Calculated properties

Formula, Space group, System, Method, Remark, Result, measured
tetragonal NiZn4Zr5, P4/mmm, +0.8% (001) biaxial strain, DFT (r2SCAN), -, (001) out-of-plane strain -1.032 %, -
Ti2AlC MAX phase, P63/mmc, "+4.5% biaxial strain in the (10-10) plane, other dimensions held", AM05, -, calculated band gap 0.0 eV, "unstrained Ti2AlC (MAX phase, P63/mmc): band gap = 0 eV (a metal, no gap)"
TiRh7, Fm-3m, -1% biaxial strain in the (110) plane, SevenNet-l3i5 (machine-learned potential), -, V/N 14 Å^3/atom, -
monoclinic Cd2Se3Sn2Te, C2/m, -, PET-MAD-S 1.6+D3(BJ) (machine-learned potential), -, V/N 26 Å^3/atom, -
trigonal Ba2CaS3, P-3m1, with the lattice vectors of Ba2SrS3, DFT (r2SCAN), -, bulk modulus B0 39 GPa, -
rhombohedral C4Si, R3m, -1.2% uniaxial deformation along [0001], DFT (r2SCAN), -, me* 0.43 mₑ, -
orthorhombic Ag3PS4, Pmn2_1, -2.4% uniaxial deformation along [010], DFT (r2SCAN), -, me* 0.24 mₑ, -
trigonal AlInSb2, P3m1, -, SCAN, -, me* 0.05 mₑ, -
scheelite CaO4W, -, -, DD-PBE0, -, calculated band gap 6.4 eV, -
monoclinic C2H4Sb4, Cc, under 1.5 GPa pressure, HSE06+D3(BJ), -, V/N 16 Å^3/atom, -
TaVPt2, P4/mmm, -, PET-OMat-S (machine-learned potential), without LO-TO splitting, maximum zone-center phonon frequency (no LO-TO splitting) 280 cm⁻¹, -
trigonal C3SiTiW, P3m1, -, WC, doubtful: it includes the strain energy of another functional's geometry, enthalpy of formation 0.1 eV per atom, -
tetragonal LaNbO4, I4_1/amd, -, DFT (r2SCAN), -, Voigt–Reuss–Hill shear modulus 36.26 GPa; Young's modulus (Voigt–Reuss–Hill average) 98.55 GPa; elastic tensor component C11 202.0 GPa; elastic tensor component C12 49.25 GPa; elastic tensor component C13 76.40 GPa, -
Be4FePb, F-43m, -, AM05, -, electronic DOS in a window of about ±0.2 eV centered on the Fermi energy 0.185 states/eV per atom; Voigt–Reuss–Hill shear modulus 38.47 GPa; Young's modulus (Voigt–Reuss–Hill average) 105.1 GPa; elastic tensor component C11 244.8 GPa; elastic tensor component C12 73.65 GPa; elastic tensor component C44 21.02 GPa, -
tetragonal Li3O4Sb, I4/mmm, -, DFT (r2SCAN), -, a 4.120 Å; unit-cell parameter c 8.545 Å; volumetric mass density 4.729 g cm⁻³; mean distance to the closest neighbouring atom 2.004 Å, -
cubic CoPtTaZn, F-43m, -, PBEsol+SOC, not the ground state, electronic DOS in a window of about ±0.2 eV centered on the Fermi energy 0.750 states/eV per atom; maximum local spin moment 1.181 μB; largest magnitude of the atomic orbital moment μL 0.062 μB, -
rhombohedral BeHg3S2Te2, R3m, -, MACE-MPA-0 (machine-learned potential), -, lowest zone-center optical phonon frequency (negative if imaginary) 15.00 cm⁻¹, -
hexagonal AlC2GeTi4, P-6m2, -, DFT (r2SCAN), -, V/N 14 Å^3/atom, -
Ti2NiAl3, R-3m, on the lattice of Hf2NiAl3, hybrid DFT (HSE06), -, calculated band gap 0.0 eV, -
HgSiSe, P3m1, at 2 GPa, DFT (r2SCAN), -, calculated band gap 0.0 eV, -
tetragonal Gd2MoO2, I4/mmm, "uniaxially strained by +2% along [001], zero transverse strain", DFT (PBEsol), -, electronic DOS in a window of about ±0.2 eV centered on the Fermi energy 0.771 states/eV per atom; electron spin polarization in an energy window around EF -76.91 %; maximum local spin moment 6.799 μB; ΔE vs. the undeformed cell 1.805 meV atom⁻¹; longitudinal stress in uniaxial tension (+) or compression (−) 1.594 GPa, -
WRhCoCu, F-43m, on the lattice of NbRhCoCu, MACE-MPA-0 (machine-learned potential), -, elastic tensor component C11 178.9 GPa; elastic tensor component C12 218.2 GPa; elastic tensor component C44 110.2 GPa, -
trigonal Pt2RhRu5, P3m1, +0.75% uniaxial deformation along [11-20], DFT (r2SCAN), -, V/N 14 Å^3/atom, -
tetragonal Ag4Cu5, I4/mmm, -, EAM (force field), doubtful: it relaxed to a cell whose proportions differ from the given one's by over 8%, V/N 15 Å^3/atom, -
YHf2Al4, I4/mmm, +0.8% biaxial strain in the (001) plane, DFT (r2SCAN), "doubtful: the average over energy may be far from the value at the Fermi level itself, and can even change the other way", electronic DOS in a window of about ±0.2 eV centered on the Fermi energy 0.703 states/eV per atom, -
W2Co3Al3, P4mm, -, GAM, -, electronic DOS in a window of about ±0.2 eV centered on the Fermi energy 1.024 states/eV per atom, -
La2Zn3Si, Fmmm, -, hybrid DFT (HSE06), -, calculated band gap 0.0 eV, -
orthorhombic LaLu2O7Ta, Cmcm, -, HSE06+BSE, doubtful, Eb^exc of the direct-exciton ground state 0.652 eV; lowest bright exciton energy 4.756 eV, -
monoclinic BaO5Sn2, C2/m, -, DFT (r2SCAN), -, volumetric mass density 6.361 g cm⁻³; mean distance to the closest neighbouring atom 2.098 Å; a 17.97 Å; cell length b 4.090 Å; unit-cell parameter c 9.862 Å; lattice parameter β (conventional cell) 100.6 degrees, -
tetragonal Br5ClCrCs2, I4mm, "biaxially strained by +2.4% in the (001) plane, cell otherwise fixed", AM05, -, electronic DOS in a window of about ±0.2 eV centered on the Fermi energy 1.103 states/eV per atom; electron spin polarization in an energy window around EF 72.37 %; maximum local spin moment 2.420 μB, -
monoclinic Hf2Pd9Pt3Sc2, C2/m, -, DFT (PBEsol), -, electronic DOS in a window of about ±0.4 eV centered on the Fermi energy 0.484 states/eV per atom; energy relative to the ordered I4/mmm structure 0.198 meV atom⁻¹, -
hexagonal B2CeNi3, P6/mmm, -, PET-OMat-S (machine-learned potential), without LO-TO splitting, maximum zone-center phonon frequency (no LO-TO splitting) 500 cm⁻¹, -